DFT results

Compound & System & Method & Result \\
\hline
third transition structure of aqueous HF cleaving the Ge-O bond of Ge(OH)-OGeOH (GeO cluster model) with H3O⁺ present & 3 further explicit waters, etchant at 1 mol/L, its parts already together, associative path; at this point: H transfer & B3LYP-D4/C-PCM & Ge-O distance (bond to the leaving group) 1.933 Å; magnitude of the imaginary frequency 652 cm-1 \\
gas-phase formation of GeH2(OCH3)2 and H2 from GeH3OCH3 and CH3OH by protonolysis & - & ωB97X-D3(BJ) & Ge-O distance (new bond in the first product) 1.77 Å; Ge-O Mayer bond order (new bond in the first product) 1.02; Hirshfeld charge on the Ge in the first product 0.48 e; H-H distance (new bond in the second product) 0.76 Å; H-H Mayer bond order (new bond in the second product) 1.00 \\